Simulation summary

compound  system  functional  remark  result
gaseous WF6(PMe3)  name: hexafluoro(trimethylphosphine)tungsten  G0W0@ωB97X-D3(BJ)//ωB97X-D3(BJ)  not checked against measurements  electron binding energy of occupied level 19, numbered downward from the highest with degenerate levels taken together 17.6 eV; electron binding energy of occupied level 20, numbered downward from the highest with degenerate levels taken together 19.2 eV; electron binding energy of occupied level 21, numbered downward from the highest with degenerate levels taken together 23.6 eV; electron binding energy of occupied level 22, numbered downward from the highest with degenerate levels taken together 25.6 eV; electron binding energy of occupied level 23, numbered downward from the highest with degenerate levels taken together 35.7 eV; electron binding energy of occupied level 24, numbered downward from the highest with degenerate levels taken together 36.6 eV
gaseous Hf(CF3)(NMe2)3  name: tris(dimethylamido)(trifluoromethyl)hafnium  G0W0@ωB97X-D3(BJ)//ωB97X-D3(BJ)  not checked against measurements  electron binding energy of occupied level 19, numbered downward from the highest with degenerate levels taken together 23.1 eV; electron binding energy of occupied level 20, numbered downward from the highest with degenerate levels taken together 27.3 eV; electron binding energy of occupied level 21, numbered downward from the highest with degenerate levels taken together 36.4 eV; electron binding energy of occupied level 22, numbered downward from the highest with degenerate levels taken together 38.7 eV
gaseous Fe(O2CH)  name: (formato)iron  G0W0@ωB97X-D3(BJ)//ωB97X-D3(BJ)  not checked against measurements; a ground state's spin is unsure  electron binding energy of occupied level 19, numbered downward from the highest with degenerate levels taken together 30.8 eV; electron binding energy of occupied level 20, numbered downward from the highest with degenerate levels taken together 33.9 eV
gaseous TaF4(OtBu)  name: (tert-butoxo)tetrafluorotantalum  G0W0@ωB97X-D3(BJ)//ωB97X-D3(BJ)  not checked against measurements  electron binding energy of occupied level 19, numbered downward from the highest with degenerate levels taken together 23.3 eV; electron binding energy of occupied level 20, numbered downward from the highest with degenerate levels taken together 25.9 eV; electron binding energy of occupied level 21, numbered downward from the highest with degenerate levels taken together 31.7 eV; electron binding energy of occupied level 22, numbered downward from the highest with degenerate levels taken together 35.7 eV; electron binding energy of occupied level 23, numbered downward from the highest with degenerate levels taken together 36.4 eV
gaseous NbCl5(thf)  name: pentachloro(tetrahydrofuran)niobium  G0W0@ωB97X-D3(BJ)//ωB97X-D3(BJ)  not checked against measurements  electron binding energy of occupied level 19, numbered downward from the highest with degenerate levels taken together 16.1 eV; electron binding energy of occupied level 20, numbered downward from the highest with degenerate levels taken together 18.1 eV; electron binding energy of occupied level 21, numbered downward from the highest with degenerate levels taken together 18.2 eV; electron binding energy of occupied level 22, numbered downward from the highest with degenerate levels taken together 20.8 eV; electron binding energy of occupied level 23, numbered downward from the highest with degenerate levels taken together 20.8 eV; electron binding energy of occupied level 24, numbered downward from the highest with degenerate levels taken together 24.3 eV
gaseous Cr(PF3)3  name: tris(trifluorophosphine)chromium  G0W0@ωB97X-D3(BJ)//ωB97X-D3(BJ)  not checked against measurements; a ground state's spin is unsure  electron binding energy of occupied level 19, numbered downward from the highest with degenerate levels taken together 19.6 eV; electron binding energy of occupied level 20, numbered downward from the highest with degenerate levels taken together 22.4 eV; electron binding energy of occupied level 21, numbered downward from the highest with degenerate levels taken together 22.7 eV; electron binding energy of occupied level 22, numbered downward from the highest with degenerate levels taken together 38.2 eV; electron binding energy of occupied level 23, numbered downward from the highest with degenerate levels taken together 38.5 eV; electron binding energy of occupied level 24, numbered downward from the highest with degenerate levels taken together 39.7 eV
gaseous Zr(NHtBu)(OMe)3  name: (tert-butylamido)trimethoxozirconium  G0W0@ωB97X-D3(BJ)//ωB97X-D3(BJ)  not checked against measurements  electron binding energy of occupied level 19, numbered downward from the highest with degenerate levels taken together 23.4 eV; electron binding energy of occupied level 20, numbered downward from the highest with degenerate levels taken together 26.7 eV; electron binding energy of occupied level 21, numbered downward from the highest with degenerate levels taken together 29.6 eV; electron binding energy of occupied level 22, numbered downward from the highest with degenerate levels taken together 36.7 eV
gaseous RhCl4  name: rhodium tetrachloride  G0W0@ωB97X-D3(BJ)//ωB97X-D3(BJ)  not checked against measurements  electron binding energy of occupied level 19, numbered downward from the highest with degenerate levels taken together 25.8 eV